{"formula": "HfSiO4", "sg": "I41/amd", "case": "Cu on Hf's site, charge -2, spin 1/2, about C2v symmetry, nucleus: Cu with 4 O at 2.06 to 2.11 Å, part of the defect and with the most spin", "xc": "r2SCAN on HSE06 geometries", "remark": "not checked against measurements", "⁶³Cu NQCC (eQV_zz/h) [MHz]": 122}
{"formula": "distorted, bare (100) slab of cubic TaN", "case": "C atom (bonded to H and 2 C, and to Ta of the surface; one of 2 alike) of intact adsorbed thiophene, surface coverage 0.65 nm⁻²", "xc": "r2SCAN ΔSCF on r2SCAN+rVV10 geometries", "remark": "its lab check passed, but had no case like this; the thin slab distorts; the surface is metastable, as it has a lower form; the slab is probably too thin, so it may be 0.4 eV off", "C 1s core-level binding energy relative to E_F (calibrated against one experimental peak) [eV]": 284.81}
{"formula": "reaction Al(CH3)2(Cp)* → Al(CH3)2* + (Cp)* on Al-terminated D023-ZrAl3(110)", "xc": "harmonic transition-state theory on rev-vdW-DF2", "remark": "this method missed its lab check on barriers; the barrier may be far too high, as the path may not begin at the reactant's lowest pose", "log10 of the forward rate constant in s⁻¹ at 200 °C": 8.5, "log10 of the forward rate constant in s⁻¹ at 300 °C": 9.3, "log10 of the forward rate constant in s⁻¹ at 400 °C": 9.8, "common logarithm of the rate constant of the back reaction in s⁻¹ per site, at 300 °C and unit coverages": 6.3, "log10 of the probability of reaction per surface impingement from the gas at 300 °C": 0.0}
{"formula": "OH-terminated α-Al2O3(0001) with 15.3 bridging OH nm⁻²", "case": "band of the O-H stretch of hydrogen-bonded OH bonded to two Al and Hf (the higher in wavenumber of 2 such; one mode per cell) at the reacting site after the step O-H* + Hf(OMe)4 → O-Hf(OMe)3* + MeOH, simulation cell of 1.4 nm²", "xc": "r2SCAN+rVV10", "remark": "such values missed their lab check in r2SCAN+rVV10; the product may have lower forms", "harmonic wavenumber [cm^-1]": 3710, "harmonic vibrational frequency upon H-to-D isotopic substitution [cm^-1]": 2697}
{"formula": "the reaction HCl* → Cl* + H* on Si-terminated PtSi(011) (axes b < a < c) precovered with 10.1 Si per nm²", "case": "1.58 nm² cell", "xc": "RPBE//rev-vdW-DF2", "remark": "not checked against measurements", "ΔE_r (each adsorbed species calculated separately) [eV]": -1.64}
{"formula": "ordered Sc₀.₁₂₅Al₀.₈₇₅N", "sg": "No. 8", "case": "Na atom occupying a Sc lattice site, ordered alloy", "xc": "HSE", "remark": "the host's gap may be too narrow", "ε(0/-1) − E_v [eV]": 1.62, "E_c − ε(0/-1) [eV]": 3.73}
{"formula": "SiO2/4H-SiC(1-100)", "case": "Si atom (bonded to 4 O at 1.61 to 1.66 Å; 3.1 Å from the defect's centre; 2.0 Å into the amorphous SiO2 from the interface) at a Si dangling bond (backed by three C) (charge -1; 0.2 Å into the 4H-SiC from the interface) in a stack", "xc": "r2SCAN ΔSCF on HSE06 geometries", "remark": "atoms' shifts narrowly missed their lab check; one small model of the interface; the frozen core made Si's shifts 12% too large in test molecules", "Si 2p BE shift vs. the same atom without the defect [eV]": -0.82}
{"formula": "the gas-phase reaction Cr(OAc)3 → Cr(OAc)2 + OAc", "xc": "CCSD(T)//PBE0-D3(BJ)", "remark": "not checked against measurements; the program warned about an electronic state", "bond dissociation enthalpy, ΔH_298 [kJ mol⁻¹]": 362.4}